First-principles data

The reaction O-H* + MgCp2 → O-Mg(C5H5)* + CpH (first ligand exchange) on monoclinic HfO2(001) ALD starting surface with 7.6 bridging hydroxyls (OH) per nm² (A = 1.06 nm² per surface cell) was studied in RPBE//r2SCAN+rVV10 (remark: r2SCAN+rVV10 missed its lab check on barriers; a higher saddle may lie on the way; the path ends above the lowest product, and the step's own rise may be far lower), where its overall barrier (largest rise from any state to a later one, desorption included) equals 0.90 eV.
Within HSE06-D3(BJ)//r2SCAN+rVV10 with a CCSD(T) cluster correction, the etch step (*O)SiF3 + HF(g) + NH3(g) → *OH + NH3(g) + SiF4(g) (HF breaking the last Si-O back bond, with NH3 as the proton's relay; once the site has reacted with 2 HF) on α-cristobalite SiO2(101) with 4.9 NH2 per nm² (1.63 nm² cell) (remark: r2SCAN+rVV10 missed its lab check on barriers; a better way to the gas may need less; the surface is metastable, as it has a lower form) is found to have an overall barrier (largest rise from any state to a later one, desorption included) of 1.62 eV.